HSE06 predicts that triclinic NiVO3 (P-1) has a sizes of the largest moments within atomic spheres (Ni) of 1.68 μB and a sizes of the largest moments within atomic spheres (V) of 0.76 μB.
HSE06 predicts that triclinic MgVP2O7 (P-1) has a sizes of the largest moments within atomic spheres (V) of 2.22 μB.
HSE06 gives cubic Ag2Ir2O7 (Fd-3m) a sizes of the largest moments within atomic spheres (Ir) of 0.73 μB, a sizes of the largest moments within atomic spheres (O) of 0.52 μB and a sizes of the largest moments within atomic spheres (Ag) of 0.35 μB.
HSE06 predicts that BaCu2AlS4 (I222) has a sizes of the largest moments within atomic spheres (Cu) of 0.28 μB.